Computed values

HfI3 in P-31m, neutral iodine interstitial, 24-atom cell, I-rich by rVV10 => energy of formation 0.79 eV
Ca2GaIn3Zn4 in P-4m2, neutral calcium on the indium site (5-fold site), 30-atom cell, from the pure elements by optPBE-vdW (remark: doubtful: it includes the strain energy of another functional's geometry) => energy of formation 0.25 eV
Mo4S4Se3Te in Cm, neutral vacancy on the selenium sublattice (site 1 of 3), 24-atom cell, from the pure elements by DFT (LDA) (remark: doubtful: it includes the strain energy of another functional's geometry) => energy of formation 3.09 eV
CrIr3 in P6_3/mmc, neutral iridium on the chromium site, 24-atom cell, Ir-rich by DFT-PBEsol => energy of formation 0.46 eV
Mg4RbSb3 in P4/mmm, neutral vacancy on the magnesium sublattice, 32-atom cell, from the pure elements by DFT-PBEsol => energy of formation 2.13 eV
Ga4AlN4P in Imm2, neutral Al-on-P antisite, 50-atom cell, from the pure elements by DFT (r2SCAN) => energy of formation 2.56 eV
O6RuSrTe in P312, neutral tellurium interstitial, 27-atom cell, from the pure elements by DFT-PBEsol (remark: doubtful) => energy of formation 3.43 eV
Ge3Mo4Si5 in P4mm, neutral vacancy on the silicon sublattice (site 2 of 5), 48-atom cell, from the pure elements by MACE-MPA-0 (machine-learned potential) => energy of formation 1.48 eV
AtCoO6Ra in P312, neutral astatine interstitial, 27-atom cell, from the pure elements by r²SCAN-L (remark: doubtful: it includes the strain energy of another functional's geometry) => energy of formation 3.35 eV
Nb6Sn6Sr in P6/mmm, neutral vacancy on the tin sublattice (site 3 of 3), 26-atom cell, from the pure elements by SevenNet-0 (machine-learned potential) => energy of formation 2.59 eV
Ga4PAs2Sb in P-4m2, neutral Sb vacancy, 32-atom cell, from the pure elements by WC (remark: doubtful: it includes the strain energy of another functional's geometry) => energy of formation 2.47 eV
Ca2CuGe3Pt4 in P-4m2, neutral vacancy on the germanium sublattice (5-fold site), 30-atom cell, from the pure elements by DFT-PBEsol => energy of formation 2.02 eV
Pd3Ni3Ag2Sn4 in P2/m, neutral Pd vacancy (11-fold site), 24-atom cell, from the pure elements by hybrid DFT (HSE06) (remark: doubtful: it includes the strain energy of another functional's geometry) => energy of formation 0.94 eV
Hf6ZrC3N4 in C2/m, neutral C interstitial, 42-atom cell, from the pure elements by r²SCAN+SOC (remark: doubtful: it includes the strain energy of another functional's geometry) => energy of formation 4.55 eV
F6HfMn in Fm-3m, neutral vacancy on the hafnium sublattice, 32-atom cell, from the pure elements by r²SCAN+rVV10 (remark: doubtful: it includes the strain energy of another functional's geometry) => energy of formation 14.13 eV
Pt12ScSn3 in P4/mmm, neutral scandium on the tin site (site 1 of 2), 32-atom cell, from the pure elements by r²SCAN+D3(BJ)-ATM => energy of formation -2.89 eV
C4Hf6N3Nb in Cm, neutral vacancy on the nitrogen sublattice (site 2 of 3), 42-atom cell, from the pure elements by hybrid DFT (HSE06) (remark: doubtful: it includes the strain energy of another functional's geometry) => energy of formation 2.17 eV
Al3GaN3P in Amm2, neutral aluminum on the gallium site, 64-atom cell, from the pure elements by DFT (LDA) (remark: doubtful: it includes the strain energy of another functional's geometry) => energy of formation -1.11 eV
GeSn in R3m, neutral germanium interstitial, 32-atom cell, Sn-rich by SOGGA (remark: doubtful: it includes the strain energy of another functional's geometry) => energy of formation 1.72 eV
As2Ba5 in P-1, neutral vacancy on the arsenic sublattice, 28-atom cell, As-rich by vdW-DF3-opt2 (remark: doubtful: it includes the strain energy of another functional's geometry) => energy of formation 3.23 eV
CaZnAl in C2/m, neutral Zn-on-Al antisite, 36-atom cell, from the pure elements by DFT (r2SCAN) => energy of formation 0.10 eV
C2SiTa2V in I4mm, neutral silicon on the tantalum site (5-fold site), 30-atom cell, from the pure elements by r²SCAN+SOC => energy of formation 3.67 eV
Ge2MnPdSr in I-4m2, neutral manganese on the palladium site, 25-atom cell, from the pure elements by SevenNet-l3i5 (machine-learned potential) => energy of formation 1.03 eV
In3Rh2Ti3 in P-62m, neutral titanium on the indium site, 24-atom cell, from the pure elements by DFT (r2SCAN) => energy of formation 0.86 eV